DFT results

Compound & System & Functional & Remark & Stable charge with the Fermi level at the VBM of Ge [e] & Stable charge with the Fermi level at the CBM of Ge [e] \\
\hline
Ge dangling bond (backed by two Ge and one O) with B in place of the Ge near the interface of Al2O3 on Ge(001) & interface 1 (Al₂O₃ on the upper Ge(001) face), 0.8 Å into the Ge & HISS & one site in one model; shallow levels aren't counted; the defect moves or rebonds away from this site & 0.00 & -2 \\